Calculated properties

crystal	space group	system	method	remark	result
a 4-layer stack of BN in Ab Bc Ca Bc stacking	-	sites lettered from the bottom, anions in capitals	r2SCAN+rVV10	not checked against measurements	valence band maximum relative to the vacuum above (at K) -5.970 eV; share of the valence band maximum on layer 1 from the bottom 100 %; share of the valence band maximum on layer 2 from the bottom 0.00 %; share of the valence band maximum on layer 3 from the bottom 0.00 %; share of the valence band maximum on layer 4 from the bottom 0.00 %; conduction band minimum relative to the vacuum above (at M) -1.183 eV
am-InGaZnO<sub>4</sub>	-	O atom (bonded to 1 In and 3 Zn; 3.56 Å from the defect) at interstitial H (charge -1; as a hydroxyl; nearest metals Ga at 2.7 Å, In at 2.8 Å, In at 2.8 Å, Zn at 2.9 Å and In at 2.9 Å)	LAK on r2SCAN geometries	such values missed their lab check; a learned potential made the glass; it may ionize in a larger cell; metals trap two of the electrons, and in HSE06 such forms are almost never as stable as charge +1	quadrupole coupling C_Q of ¹⁷O -1.08 MHz
gas-phase dissociative ionization e⁻ + AlMe3(OH2) → AlMe3 + H2O⁺ + 2 e⁻	-	-	ωB97M-V//ωB97X-D3(BJ)	not checked against measurements	thermochemical threshold energy at 0 K 13.13 eV
2×1-reconstructed Si(100) with NH<sub>2</sub> and H sharing each dimer and no alternation of the NH<sub>2</sub> side along the row	-	reaction N-H* + SiH2Cl2 → N-SiH2Cl* + HCl (first ligand exchange), A = 1.18 nm² per surface cell	r2SCAN+rVV10	the saddle covers only part of the step	zero-point correction to the activation barrier (from an intermediate) -0.12 eV; zero-point correction to the transition-state energy (relative to the separated reactants) -0.08 eV
the aqueous cleavage of the Si-Ge bond of Si(OSiH3)2(GeH3)-GeH3 (a cluster model of SiGe under its native oxide) by HF2⁻	-	3 further explicit waters, etchant at 1 mol/L, associative path	LC-ωPBE-D3(BJ)/SMD//B3LYP-D4	this method missed its lab check	Gibbs energy of the reactant complex relative to the separated reactants (25 °C) 32.3 kJ/mol; Gibbs energy of the first transition state relative to the separated reactants (Si-F forms, 25 °C) 51.6 kJ/mol; Gibbs energy of the first intermediate relative to the separated reactants (adduct, 25 °C) 39.5 kJ/mol; Gibbs energy of the second transition state relative to the separated reactants (Si-Ge breaks, 25 °C) 62.5 kJ/mol; Gibbs energy of the second intermediate relative to the separated reactants (with the bond broken and a new group on the center, 25 °C) 44.8 kJ/mol; Gibbs energy of the third transition state relative to the separated reactants (H transfer, 25 °C) 64.7 kJ/mol
SiMe3(OH) adsorbed on amorphous Al2O3 with 7.2 OH per nm²	-	intact molecule, surface coverage 0.90 nm^-2	RPBE-D3//r2SCAN+rVV10	not checked against measurements; one small patch, and a learned potential made the glass; the surface is metastable, as it has a lower form	adsorption energy (negative if bound) -1.11 eV
atomic H adsorbed on the clean RuO<sub>2</sub>(110) surface	-	coverage of 0.85 × 10¹⁴ cm⁻²	r2SCAN+rVV10	this method missed its lab check; the slab's magnetism is unchecked; the slab's magnetism is probably much exaggerated	adsorption energy (negative if bound) -3.51 eV; adsorption energy (against half a free H2 molecule) -1.17 eV
H interstitial near the Al<sub>2</sub>O<sub>3</sub>–Si(001) interface	-	0.2 Å into the Si from interface 2, the lower (001) face of Si against Al2O3, bonded to 1 O at charge +1, bonded to 1 Si at charge -1	r2SCAN	one site in one model; a metastable level in HSE06; not converged with the cell's size; its depth differs with its charge; the same calculation in HSE06 missed its lab check	transition level above valence band of Si (+1/0) 0.56 eV
bare (111)-oriented copper surface	-	ordered monolayer of the thiol C4H10S (R-SH → RS* + ½ H2, R = butyl), 5.21 molecules/nm², 2 per cell	BEEF-vdW on rev-vdW-DF2 geometries	not checked against measurements; without the metal adatoms that real thiolates bind	reaction energy per molecule (from the uncoated surface and the gas, negative if favourable) -0.87 eV
thermal ALD of Rh on Rh(211) from Rh(acac)3, then NH3	-	doses: 10 Pa for 2 s then 100 Pa for 10 s, with 5 s purges, acac: acetylacetonate	a mean-field microkinetic model on r2SCAN+rVV10//rev-vdW-DF2 (worse than guessing on published processes)	this model missed its lab check; every site acts as a step edge in the model; the model has no sink for the precursor's carbon, so any that stays limits growth; saturation is unsure, as dense layers rebuild the surface; the slab's lower magnetic state isn't used; no growth of Rh, with solid C favoured; that may be false, as this functional puts deposition too far uphill; not yet steady	net Rh growth per cycle (100 °C) 0.00 atoms/nm²
the reaction Mo((CH3)3CN)2(N(CH3)2)2* → Mo(CH3C(CH2)(CH3)N)((CH3)3CN)(N(CH3)2)2* + H* on Mo(110) precovered with 1.7 N(CH3)2 per nm²	-	1.75 nm² cell	harmonic transition-state theory on rev-vdW-DF2	this method missed its lab check on clean surfaces' barriers; may be too fast, as any rise to the separated fragments isn't counted	log10 of the forward rate constant in s⁻¹ (200 °C) 9.0; log10 of the forward rate constant in s⁻¹ (300 °C) 9.7; log10 of the forward rate constant in s⁻¹ (400 °C) 10.2; log10 of the reaction probability per collision from the gas (300 °C, if the layer doesn't block it) 0.0
free-standing (101) slab of polar orthorhombic (Pca21) ZrO<sub>2</sub> with 8 cation layers	-	polar axis ∥ c, biaxial strain ε = +1.5%, uncapped	one-shot HSE06 on r2SCAN+rVV10 orbitals and geometries	not checked against measurements; includes the effect of the field from its faces' net charge; it may have no barrier to the lower form; only metastable	excess energy per surface area (mean of both faces, relative to the equally strained crystal) 1.709 J/m²; energy relative to the bulk monoclinic (P21/c) phase without strain 590.9 meV per cation
γ''-NbNi<sub>3</sub>	I4/mmm	r2SCAN-relaxed structure	LAK + Boltzmann transport with a constant relaxation time	the same calculation in r2SCAN missed its lab check on Hall coefficients for a constant mean free path	ordinary weak-field Hall coefficient at 295 K (negative if electron-like) (field along a) 1.07 ×10⁻¹⁰ m³/C; ordinary weak-field Hall coefficient at 295 K (negative if electron-like) (field along c) 3.64 ×10⁻¹⁰ m³/C; ordinary weak-field Hall coefficient at 295 K (negative if electron-like) (averaged over directions) 1.93 ×10⁻¹⁰ m³/C
an interstitial H2 molecule in amorphous In-Ga oxide (In:Ga = 2:1)	-	mean over sites beside voids	HSE06 (relaxed in HSE06)	a learned potential made the glass; not checked against measurements	lowest single-hop barrier (charge 0, from H2 to one H on metal and a hydroxyl) 0.72 eV; lowest single-hop barrier (charge 0, H2 moves to another place) 1.19 eV
OH-terminated amorphous SiO<sub>2</sub> (4.1 OH nm⁻²)	-	reaction O-H* + MoCl5 → O-MoCl4* + HCl at a full inhibitor layer of (3-aminopropyl)triethoxysilane (bound by APTES + H* → SiC7H18NO2* + C2H6O; 1.4 per nm²), less one molecule per cell,, 1.45 nm² supercell, gas pressure 10 Pa	transition-state theory on HSE06-D3(BJ)//r2SCAN+rVV10	not checked against measurements; an unconfirmed saddle; one patch of a glass that a learned potential made; the separated products may be too high; the slab has a lower form; with estimated vibrations	log10 of the net rate per site in s⁻¹, ignoring competing reactions (250 °C) 2.9; log10 of the net rate per site in s⁻¹, ignoring competing reactions (400 °C) 2.7; log10 of the net rate per site in s⁻¹, ignoring competing reactions (550 °C) 2.1
gaseous TeMeBr	-	name: bromo(methyl)tellurium	ωB97M-V//ωB97X-D3(BJ)	-	Te 5p share of the orbital emptied by vertical ionization 84 %; Br 4p share of the orbital emptied by vertical ionization 14 %; root-mean-square radius of the orbital emptied by vertical ionization 1.8 Å
Ir(111)-(2×2) with 0.25 ML of O in fcc sites	-	C atom (in C2H5Ga; bonded to 3 H and C) of reacted GaEt3 (split into C2H5Ga (on Ir and O), C2H5 (on O) and C2H5 (on Ir)), coverage 0.98 × 10¹⁴ cm⁻²	r2SCAN on r2SCAN+rVV10 geometries	other products may be lower	Bader charge of C (ground state) 0.07 e; Bader charge of C (with the core hole, counting its charge) -1.09 e; adsorbate's gain of Bader electrons with the core hole (which overstates the charge transfer) 0.48
a free-standing (-111) film of 5 cation layers cut from monoclinic (P21/c) HfO2	-	at -3% biaxial strain, bare	one-shot HSE06 on r2SCAN+rVV10 orbitals and geometries	this method missed its lab check; the k-mesh can miss a band edge	ionisation energy (from the bulk band edge, mean of both faces) 8.40 eV
gaseous Ga(AsH3)⁻	-	triplet, anion of: (arsine)gallium	B2GP-PLYP-D3(BJ)//ωB97X-D3(BJ)	the singlet is spin-contaminated, so the true gap is probably about twice this	electronic energy of the singlet relative to the triplet 0.13 eV
germanium (100)-(2×1) surface with one OH group and one hydrogen atom per dimer and the groups lined up on one side of the row	-	band of the Ge-H stretch of GeH bonded to three Ge (one mode per cell) at the reacting site before the step O-H* + Hf(NMe2)4 → O-Hf(NMe2)3* + HNMe2, in-plane cell area of 1.3 nm²	rev-vdW-DF2	-	harmonic wavenumber 1976 cm-1
a-Si:H with 10 at.% H (H<sub>12</sub>Si<sub>108</sub> model)	-	reaction Si-Si + HF → Si-F + H-Si of one molecule with one Si-Si bond, at one 2.43 Å bond picked for a low product, with the attacked Si bonded to 4 Si, and the leaving Si to 4 Si at angles of 62°, 91° and 119° to the bond	PBE0-D3(BJ) on r2SCAN+rVV10 geometries	barely checked against measurements; a learned potential made the glass; other bonds change too; probably about 0.2 eV too low, to judge by coupled cluster on molecules; the highest of 2 saddles	activation barrier (from the molecule's lowest state beside the bond) 0.37 eV
the gas-phase reaction CuCp(PF3) → CuCp + PF3	-	-	r2SCAN-D4//PBE0-D3(BJ)	this method missed its lab check	bond dissociation enthalpy at 298 K 232.9 kJ/mol
L12 ZrIr<sub>3</sub>	-	r2SCAN-relaxed structure	r2SCAN + Boltzmann transport with a constant mean free path	this method missed its lab check	apparent carrier density from the size of the mean Hall coefficient at 295 K 3.77 ×10²² cm⁻³; Hall mobility at 295 K per nm of mean free path 1.97 cm²/(V s)
aqueous Ge–Si cleavage intermediate of Ge(SiH<sub>3</sub>)(OH)<sub>2</sub>-SiH<sub>3</sub> (cluster model for SiGe) with HF<sub>2</sub>⁻ as the attacking species	-	4 further explicit waters, etchant at 1 mol/L, direct path with no adduct; at this point: with the bond broken and a new group on the center	B3LYP-D4/C-PCM	-	Ge-Si distance (bond to the leaving group) 4.149 Å; Ge-F distance (new bond) 1.788 Å; angle between the new bond and the bond to the leaving group 126 degrees
AlN(0001) fully covered by NH<sub>2</sub> and NH<sub>3</sub> in a 3:1 ratio, one per top Al site	-	tetrakis(ethylmethylamido)hafnium adsorbed, A = 1.00 nm² per cell	optB88-vdW//r2SCAN+rVV10	not checked against measurements; crowded by its periodic images; the polar slab has an unscreened field	molecular adsorption energy (negative if bound) -1.31 eV
amorphous oxide with a metal composition of In:Ga:Zn = 1:3:2	-	Ga atom (with a share of the trapped electrons; neighbours O at 1.84, 1.96 and 2.03 Å; nearest metal Zn at 2.53 Å; 1.61 Å from the defect) at an O vacancy (charge 0; the missing O was bonded to 1 In, 1 Ga and 1 Zn; nearest metals Zn at 1.5 Å, Ga at 1.6 Å, In at 2.5 Å, Ga at 3.1 Å and Ga at 3.1 Å)	LAK ΔSCF on r2SCAN geometries	not checked against measurements; a learned potential made the glass	core-level Ga 2p binding-energy shift (relative to its element's mean in the defect-free film) -0.44 eV
gas-phase reaction between SiHCl<sub>3</sub> and atomic O yielding SiCl<sub>3</sub> and OH by abstraction	-	-	transition-state theory with Eckart tunneling on r2SCAN-D4//ωB97X-D3(BJ)	-	log10 of the rate constant in cm³ molecule⁻¹ s⁻¹ (100 °C, high-pressure limit) -9.3; log10 of the rate constant in cm³ molecule⁻¹ s⁻¹ (200 °C, high-pressure limit) -9.3; log10 of the rate constant in cm³ molecule⁻¹ s⁻¹ (300 °C, high-pressure limit) -9.4; log10 of the rate constant in cm³ molecule⁻¹ s⁻¹ (400 °C, high-pressure limit) -9.5
SrPtIn	Pnma	r2SCAN structure, axes b < a < c	LAK	-	mean Fermi velocity 6.01 ×10⁵ m/s
Al<sub>4</sub>Ca	I4/mmm	-	PBEsol + Boltzmann transport	the same calculation in r2SCAN missed its lab check	phonon-limited resistivity at 373 K (along a) 23.4 μΩ cm; phonon-limited resistivity at 373 K (along c) 49.6 μΩ cm; phonon-limited resistivity at 373 K (averaged over directions) 28.4 μΩ cm
gas-phase DEA reaction RuS<sub>3</sub> + e⁻ → RuS<sub>2</sub>⁻ + S	-	-	ωB97M-V//ωB97X-D3(BJ)	not checked against measurements; unsure, as CCSD(T) disagrees; the double hybrid and the other functionals disagree; a ground state's spin is unsure	thermochemical threshold energy at 0 K 0.97 eV
initially bare wurtzite ZnO(10-10) after replacing 6.0 O per nm² by 2 Br apiece	-	surface area of 1.34 nm² per cell	r2SCAN+rVV10	-	number of broken back bonds in the cell 0.0
the gas-phase dissociation SiH2(NCO)⁻ → SiH2 + NCO⁻	-	-	ωB97M-V//ωB97X-D3(BJ)	not checked against measurements	dissociation energy at 0 K 2.33 eV